Calculated properties

A Mo-on-Zr substitution in monoclinic ZrO₂ (charge -1, spin 3/2, about C1 symmetry, nucleus: O with 2 Zr at 2.04 to 2.08 Å and 1 Mo at 2.06 Å, 2.06 Å from the atom with the most spin) was studied in DD-PBE0 on HSE06 geometries, where its isotropic ¹⁷O hyperfine constant A_iso equals 0.25 MHz, its ¹⁷O anisotropic hfi parameter (A∥ − a)/2 equals 1.78 MHz and its net unpaired spin inside the atomic Voronoi polyhedron equals 0.070 electrons. the reaction Hf(HN(CH3)2)(NH2)(Cp)* → Hf(NH2)(Cp)* + HN(CH3)2* on Hf/N-terminated HfN(100) was studied in r²SCAN+rVV10//rev-vdW-DF2 (remark: this method puts whole depositions too far uphill), where its energy of reaction with all species adsorbed separately equals -0.83 eV. a ZrSSe (S-Zr-Se from the bottom) on GaSe bilayer in AbbA CaB stacking (stacking written from the bottom layer up, anion sites capitalized, lattice mismatch fully accommodated by strain) was studied in HSE06-D3(BJ) on r²SCAN+rVV10 geometries (remark: not checked against measurements), where its out-of-plane potential difference (top minus bottom, in vacuum) equals -46.3 mV. The removal of one surface atom as SrF2(g) on initially bare tetragonal SrTiO3(001), SrO-ended, after adsorbing 14.9 HF per nm² (1.21 nm² cell) was studied in rev-vdW-DF2//r²SCAN+rVV10 (remark: not checked against measurements; a rebuilt layer, which a real surface needn't reach; an upper bound), where its ΔE_rem (minimum over sites found, any ligands supplied by the surface) equals 4.30 eV. Within DFT-r2SCAN, PtAl₂ [#225] (CaF2-type, under uniaxial tensile stress along [210]) is found to have a ΔV/V_0 at 1% tensile strain of 0.3 %, a ΔV/V_0 at 2.5% tensile strain of 0.7 %, a ΔV/V_0 at 5% tensile strain of 1.4 % and a ΔV/V_0 at 7.5% tensile strain of 2.2 %. Cleavage on the (0001) plane of Bi2Te3 [R-3m] (tetradymite structure, cut between atomic planes 2.97 Å apart, with Te outermost on both sides) was studied in r²SCAN+rVV10 (remark: on a k-mesh that may miss the band edges), where its calculated band gap at a rigid opening of 1.05 Å equals 0.81 eV, its calculated band gap at a rigid opening of 1.4 Å equals 0.82 eV, its calculated band gap at a rigid opening of 1.9 Å equals 0.83 eV, its calculated band gap at a rigid opening of 2.6 Å equals 0.84 eV and its calculated band gap at a rigid opening of 3.6 Å equals 0.84 eV. ZnTe (space group F-43m) doped with Cl to 1.1×10²¹ cm⁻³ (6.25% substitution of Te) (periodically repeated neutral impurity, at the pure host's r2SCAN+rVV10 lattice constants, SOC not included) was studied in DFT-r2SCAN (remark: not checked against measurements), where its energy of the lowest split conduction-band-edge level in the doped crystal relative to the undoped edge equals -0.398 eV, its spectral weight of the lowest level of the split conduction band edge equals 83 %, its E(2nd-lowest split CBM level, doped) − E_CBM(undoped) equals 0.635 eV and its spectral weight (split conduction band edge, 2nd-lowest level) equals 11 %. Mn diffusion along the Σ9 (111)/(-1-15)[1-10] asymmetric tilt grain boundary in fcc Cu was studied in RPBE (remark: the same calculation in r2SCAN missed its lab check; metastable, as the host can rebuild around the defect; may depend on the cell's width), where its migration energy of the Mn interstitial or interstitialcy along [11̄0] equals 0.78 eV and its migration energy of the Mn interstitial or interstitialcy along [112̄] equals 1.71 eV. Within HSE06+D3(BJ), a missing sulfur atom with 2 added fluorine atoms near the monolayer-WS₂/amorphous-HfO₂ interface (1.5 Å from interface 1 in monolayer WS₂) (remark: one site in one model; includes a wider rearrangement of the stack; not checked against measurements) is found to have a reaction energy for passivation exchanging atoms with gas-phase F₂, Fermi level at mid-gap of monolayer WS₂, exothermic negative of -5.72 eV and a passivation reaction energy (negative if exothermic) from 2 HF, releasing H2 (Fermi level at mid-gap of monolayer WS2) of 0.09 eV. Within binary-encounter-Bethe (BEB) theory on G0W0 levels//ωB97X-D3(BJ), gaseous GaFI2 (name: fluorodiiodogallium) (remark: this method missed its lab check) is found to have a peak total electron-impact ionisation cross-section of 13.8 Å². Within r²SCAN molecular dynamics, the recoil ejection of S from the surface of rearranged form of bare monoclinic HfO2(001), then modified (O replaced by S: 11.4 per nm²) (kick along the outward normal to the S atom, which has 6 S-Hf bonds to the surface and lies 1.84 Å below the highest atom, 1.06 nm² cell at 0 K, one trajectory after a recoil of 10.09 eV) is found to have a local moment μ_S (within atomic spheres, t = 72.79 fs) of 0.62 μ_B, a local moment μ_S (within atomic spheres, t = 96.79 fs) of 0.85 μ_B, a local moment μ_S (within atomic spheres, t = 129.79 fs) of 0.98 μ_B and a local moment μ_S (within atomic spheres, t = 171.79 fs) of 1.06 μ_B. A Zn atom (bonded to 4 O; 3.94 Å from the defect) at an O vacancy with one H 2.6 Å away (charge -1; as H on metal; the missing O was bonded to 3 In and 1 Zn; the metals nearest to the vacant site are In at 1.8 Å, Zn at 2.3 Å, In at 2.3 Å, In at 2.6 Å and Zn at 2.8 Å) in amorphous In-Ga-Zn-O (In:Ga:Zn = 2:1:3) was studied in LAK on r²SCAN geometries (remark: such values missed their lab check; a learned potential made the glass; it may ionize in a larger cell; metals trap two of the electrons, and in HSE06 such forms are almost never as stable as charge +1), where its ⁶⁷Zn C_Q equals 23.9 MHz. The band of the skeletal bend at N bonded to two C and two Ir (mixed with the rock of CH3 bonded to N; the higher in wavenumber of 2 such; one mode per cell) at the reacting site after the step SiMe3* → SiMe2* + Me* (earlier: SiMe3(NMe2) dissociates at its bond to NMe2) on clean Ir(111) surface (cell area 1.0 nm²) was studied in DFT-PBEsol (remark: such values missed their lab check in r2SCAN+rVV10; the product may have lower forms), where its harmonic vibrational wavenumber ν̃ equals 514 1/cm. Within r²SCAN on HSE06 geometries, Co at an interstitial site in alpha-Al₂O₃ [#167] (charge 0, spin 1/2, about C1 symmetry, nucleus: O with 4 Al at 1.89 to 2.00 Å and 1 Co at 2.24 Å, 2.24 Å from the atom with the most spin) (remark: this charge is never the stable one) is found to have an oxygen-17 quadrupole coupling constant (QCC) of 1.97 MHz and a net unpaired spin inside the atomic Voronoi polyhedron of 0.025 electrons. P on N's site next to interstitial Li in wurtzite GaN [P63mc] (in its lowest form at each charge) was studied in DFT-r2SCAN (remark: not checked against measurements), where its relaxation volume in charge state +1 with the Fermi level at the valence band maximum equals 19.3 Å3, its relaxation volume in charge state +1 with the Fermi level at the conduction band minimum equals 25.0 Å3, its rate of change of the formation energy with equibiaxial tensile strain in (001), charge +1, Fermi level at the top of the valence band equals -382 meV/%, its strain derivative of the defect formation energy for uniaxial stress along [100] (tensile strain positive), charge state +1, E_F at the VBM, minimum over defect orientations equals -131 meV/% and its maximum strain derivative of the defect formation energy over orientations, uniaxial tension along [100], charge state +1, Fermi level at the VBM equals -125 meV/%. Within PBEsol on HSE06 geometries, a complex of a B-on-Si substitution and antisite N on the O sublattice in Si₂N₂O [#36] (spin-1 center in the 0 charge state, symmetry close to C1) is found to have a total spin population on the B atoms of -0.02 electrons, a total spin population on the N atoms of 1.93 electrons, a total spin population on the O atoms of 0.04 electrons and a total spin population on the Si atoms of 0.04 electrons. Within ωB97X-D3(BJ), the product complex of the gas-phase protolysis Hf(N(CH3)2)3Cp + HCOOH → Hf(N(CH3)2)3(HCOO) + CpH (spin multiplicity 1) is found to have a H-C internuclear distance for the bond formed in going from reactants to products of 1.10 angstrom and a MBO of the H–C bond that forms in the reaction of 0.91. an additional Cl atom in a-Ti₃₇Al₂₇C₃₆ (zero-point energy omitted, average of the model structures) was studied in DFT-r2SCAN (remark: not checked against measurements; a site's energy may be too low, if the glass itself settled; a most stable site has a host atom moved to another place, and a lower one may have been missed; the glass itself settled at a site, which makes this unsure; a learned potential made the glass), where its energy of solution per solute atom at the most favorable site with respect to gas-phase Cl₂ equals -0.95 eV. Within transition-state theory on RPBE//r²SCAN+rVV10, the etch step (*Si)2(*SiH)Si• + Cl2(g) → (*Si)2(*SiH)SiCl + Cl(g) (the dangling bond taking Cl from Cl2) on silicon (100) surface in the 2×1 reconstruction with one hydrogen atom at each end of every dimer (1.18 nm² surface cell) (remark: r2SCAN+rVV10 missed its lab check on barriers; semilocal DFT tends to lower or remove radicals' barriers; without the halogen atom's spin-orbit coupling) is found to have a log₁₀ of the barrier-crossing rate (s⁻¹ per free site) from the gas phase at 25 °C and 1 Torr of -2.2, a log₁₀ of the barrier-crossing rate (s⁻¹ per free site) from the gas phase at 250 °C and 1 Torr of -0.1 and a log₁₀ of the barrier-crossing rate (s⁻¹ per free site) from the gas phase at 600 °C and 1 Torr of 1.2. An O atom (bonded to 2 In and 1 Ga; 3.02 Å from the defect) at an O vacancy holding one H (charge -1; as H on metal; the missing O was bonded to 2 In and 1 Ga; nearest metals In at 1.9 Å, In at 2.0 Å, Ga at 2.8 Å, In at 3.4 Å and In at 3.4 Å) in a-InGaO (In:Ga = 2:1) was studied in DFT-r2SCAN (remark: such values missed their lab check; a learned potential made the glass; it may ionize in a larger cell; metals trap two of the electrons, and in HSE06 such forms are almost never as stable as charge +1; includes a lasting rearrangement of the glass), where its ¹⁷O C_Q equals 3.28 MHz and its asymmetry parameter η of the electric field gradient tensor equals 0.85. a bilayer of WSiGeN4 (N-Ge-N-W-N-Si-N from the bottom) on WSi2N4 in AbBcBbA CbBaBbC stacking (stacking written from the bottom layer up, anion sites capitalized, lattice mismatch fully accommodated by strain) was studied in HSE06-D3(BJ) on r²SCAN+rVV10 geometries (remark: not checked against measurements), where its out-of-plane potential difference (top minus bottom, in vacuum) equals 546.7 mV. Within DD-PBE0 on HSE06 geometries, a complex of a Sn-on-Ga substitution and a missing As atom in cubic GaAs (+1 charge state, S = 1/2, symmetry close to Cs) (remark: this charge is never the stable one) is found to have a total spin population on the As atoms of 0.37 electrons, a total spin population on the Ga atoms of 0.54 electrons and a total spin population on the Sn atoms of 0.09 electrons. Within BEEF-vdW on rev-vdW-DF2 geometries, an ordered monolayer of the amine C6H7N (R-NH2 → RNH2*, R = phenyl) on uncoated θ-TaN(0001) whose outermost layer is Ta (3.84 × 10¹⁴ molecules/cm², 2 per cell) (remark: not checked against measurements) is found to have a WF of the uncoated surface of 5.25 eV. the first transition state in the aqueous cleavage of the Si-N bond of Si(OH)₃-NHSiH₃ (a cluster model of silicon nitride) by acid hydrolysis with H₃O⁺ (1 further explicit water, etchant at 1 mol/L, associative path; at this point: Si-O forms) was studied in ωB97M-V/SMD//B3LYP-D4, where its WBI(Si–N_leaving) equals 0.52, its IAO partial charge of the central Si equals 1.89 e, its net atomic charge of the leaving N from IAO population analysis equals -0.94 e and its Wiberg index for the partially formed Si-O bond equals 0.19. Within rev-vdW-DF2, Si/Ti-terminated TiSi(210) with one Ti atom 0.8 Å below the surface replaced by Pd (b shortest, a longest axis (b < c < a)) (remark: this method missed its lab check on pure metals) is found to have a substitutional formation energy E_form (Pd supplied by solid palladium, Ti removed to solid titanium) of 0.82 eV and a ΔE_seg (this site minus the equivalent site at 5.1 Å depth) of -0.91 eV. Within DFT-HSE06, a complex of a C-on-O substitution and a Zr-on-Si substitution in α-quartz SiO₂ [#154] (charge +1, spin 1/2, about C1 symmetry, nucleus: Si with 4 O at 1.59 to 1.65 Å, 2.73 Å from the atom with the most spin) (remark: a lower, rearranged state exists; the isotropic part lacks core polarization) is found to have a weakest principal silicon-29 hyperfine coupling of -2.11 MHz, an intermediate-magnitude principal value of the ²⁹Si hyperfine tensor of -2.58 MHz and a largest-magnitude principal value of the ²⁹Si hyperfine tensor of -6.58 MHz. F_O in amorphous In-Ga-Zn-O (In:Ga:Zn = 1:1:4) (on a fourfold-coordinated O site with Zn (1.87, 1.92, 1.93 Å) and In (2.24 Å) neighbors in the pristine host) was studied in DFT-HSE06 (remark: a learned potential made the glass; not checked against measurements; one site in one model), where its Fermi level, counted upwards from the conduction band minimum, at which the ion takes two electrons and parts into a neutral O vacancy and a distant ion (charge +1) equals 0.13 eV. The reaction S-S + CH3OH → S-OCH3 + H-S of one molecule with one S-S bond in amorphous phase of GeS₂ (at a single 2.06 Å bond chosen to give a low transition state, with the attacked S bonded to 1 S and 1 Ge and the departing S bonded to 1 S and 1 Ge at 100° to the bond) was studied in r²SCAN+rVV10 (remark: not checked against measurements; a learned potential made the glass), where its energy of the pre-reaction complex relative to the gas-phase molecule and the bare glass equals -0.66 eV. An ordered monolayer of the sulfonic acid C6H6O3S (R-SO3H → RSO3* + H*, R = phenyl, H* on a surface anion) on pristine (101̄0) surface of wurtzite ZnO (3.98 × 10¹⁴ molecules/cm², 2 per cell) was studied in r²SCAN+rVV10 on rev-vdW-DF2 geometries (remark: not checked against measurements), where its per-molecule reaction energy ΔE_r (from the uncoated surface and gaseous reactant, ΔE_r < 0 favorable) equals -2.97 eV. An O atom (bonded to 4 Zn; 2.94 Å from the defect) at an O vacancy holding two H (charge +2; as one H on metal and a hydroxyl; the missing O was bonded to 2 In and 2 Zn; nearest metals Zn at 1.9 Å, Zn at 1.9 Å, In at 2.6 Å, In at 2.9 Å and Zn at 3.3 Å) in a-InZnO (In:Zn = 1:5) was studied in DFT-r2SCAN (remark: not checked against measurements; a learned potential made the glass; without the cell's charged background, about 0.2 eV higher per unit of positive charge; with the core hole its sign may differ), where its initial-state O 1s core-level binding energy shift relative to the O average in the defect-free film equals 0.16 eV and its initial-state contribution to the O 1s binding energy shift, referenced to the same atom with no defect present equals 0.07 eV. Cd on B's site at the B core of the 30° Shockley partial in BAs [F-43m] (Burgers vector 1/6⟨112⟩, line along ⟨110⟩, glide plane (111), core structure: glide set, with its core atoms paired along the line, one defect per 13.5 Å of line) was studied in DFT-r2SCAN (remark: not checked against measurements; includes the potential of a charged line, which depends on the cell), where its 0/-1 charge-state transition energy at the dislocation core, referenced to the bulk valence band edge equals 0.54 eV. As_Si at the coincidence-site-lattice interface between Si-terminated NiSi₂(111) and O-terminated α-quartz SiO₂(0001) (1 solute per 0.88 nm², 7:4 surface unit cell match, twist angle 19.1°, SiO₂ strain 2.4% and 2.4%) was studied in DFT-r2SCAN (remark: this method missed its lab check; an idealized interface, with no sites tried inside the SiO2; the partner has distorted; the conductor would break within itself first; the bare oxygen-rich face may have a lower form), where its effect of solute on work of separation, per solute atom, Rice-Wang (positive = cohesion-enhancing, negative = embrittling), NiSi₂-side fracture surface carrying the solute equals -0.80 eV and its ΔW_sep (solute on the NiSi₂ fracture surface) equals -0.15 J m⁻².